## unsupported (101) nanosheet comprising 6 cationic layers of t-HfO2 (P42/nmc), indexed on a 3.6 × 3.6 × 5.2 Å cell, 1×2 cell, bare, doped with 1 Si for Hf per 89 Å² cell, dopants in the second cation layer
one-shot HSE06 on r2SCAN+rVV10 orbitals and geometries results
remark: not checked against measurements
silicon doping energy ΔE for film + SiO2 (α-cristobalite) → doped film + HfO2 (monoclinic): 0.598 eV per Si

## free-standing (001) slab of polar orthorhombic (Pca21) ZrO2 with 6 cation layers, polar axis c, 1×2 cell, with 2 × (OH⁻ added on the positive face and H⁺ added on the negative face), doped with 1 Si for Zr per 53 Å² cell, dopants in the middle layers
LDA on r2SCAN+rVV10 geometries results
remark: not checked against measurements
silicon doping energy ΔE for film + SiO2 (α-cristobalite) → doped film + ZrO2 (monoclinic): 1.130 eV per Si

## a free-standing (101) film of 6 cation layers cut from tetragonal (P42/nmc) Hf0.5Zr0.5O2, indexed on a 3.6 × 3.6 × 5.2 Å cell, Hf and Zr in alternate planes, bare, doped with 1 Si for Hf per 45 Å² cell, dopants in the outermost cation layer
PBEsol on r2SCAN+rVV10 geometries results
remark: not checked against measurements; the doped film is only metastable
silicon doping energy ΔE for film + SiO2 (α-cristobalite) → doped film + HfO2 (monoclinic): 0.648 eV per Si
ΔE_vac(doped) − ΔE_vac(undoped) with ΔE_vac taken as dopant-side face minus far face: 0.77 eV